Simulation summary

## L12-ordered CuAu3 (110)/cubic ZnSe (110) interface
r2SCAN+rVV10 results
shortest distance across: 2.32 Å
interface dipole: -0.171 eV

## tetragonal yttrium scandium aluminum oxide Y2ScAlO6 (No. 77)
DFT (r2SCAN) results
strain at the best match to Si(001) that keeps its symmetry: 0.4 %
smallest cell that fits Si(001) within 2%: 59 Å²
strain at the best simple match to Si(001) that keeps its symmetry: 0.4 %
strain at the best simple match to Si(001): 0.4 %

## tetragonal Sr2ZnN2 (001)/rhombohedral MoS2 (0001) interface
r2SCAN+rVV10 results
work of separation: 0.727 J/m²
shortest distance across: 3.19 Å
interface dipole: -2.93 eV

## BaO-ended cubic perovskite-type BaZrO3 (001)/Ni (001) interface
r2SCAN+rVV10 results
spacing: 2.36 Å

## Pnma Ca2SiO4(100) on R-3m TlErS2(0001)
r2SCAN+rVV10 with HSE06 band edges results
remark: 4f levels left out
valence offset (film less substrate): -2.54 eV
conduction offset (film less substrate): 1.58 eV

## TiSi2 (010) [Cmcm] contact on monoclinic HfO2 (10-1), fit 2
r2SCAN+rVV10 with HSE06 band edges results
remark: this method failed a lab check: a barrier's change between two metals on one substrate
electron barrier: 1.51 eV
hole barrier: 4.16 eV

## Ga0.875Al0.125As/Ga0.375Al0.625As heterojunction grown on GaAs(001)
HSE06 with spin–orbit coupling results
electron barrier from the first layer into the second: 0.227 eV
hole barrier from the first layer into the second: 0.289 eV
theoretical first layer's gap: 1.44 eV
theoretical second layer's gap: 1.95 eV

## face-centered cubic Au (100) contact on cubic SrTiO3 (100)
r2SCAN+rVV10 with HSE06 band edges results
remark: this method failed a lab check: a barrier's change between two metals on one substrate
electron barrier: 0.566 eV
hole barrier: 2.77 eV